* alpha-Li5AlO4: DFT-r2SCAN average Li Bader charge 0.88 e, average Al Bader charge 2.53 e, average O Bader charge -1.74 e